First-principles data

We ran r2SCAN-D4//ωB97X-D3(BJ) on the gas-phase ion-pair formation e⁻ + InBr3(OMe2) → InBr3⁻ + Me2O⁺ + e⁻ (remark: not checked against measurements) and found that its thermodynamic threshold (T = 0 K) is 7.87 eV. When a Mg-on-Al substitution in Ni2Al3 (P-3m1) (the 1a Al site) is calculated with PBEsol + defect scattering theory (remark: not checked against measurements), the direction-averaged residual resistivity per atomic percent in the dilute limit is 1.73 μΩ cm per at.%. We ran GGA-PBEsol on Ti2Ag (I4/mmm) (r2SCAN structure) and found that its average Fermi velocity is 4.27 ×10⁵ m/s. We ran ωB97M-V//ωB97X-D3(BJ) on the gas-phase dissociative ionization e⁻ + CrMe → Cr + CH3⁺ + 2 e⁻ (remark: not checked against measurements) and found that its thermodynamic threshold (T = 0 K) is 11.71 eV.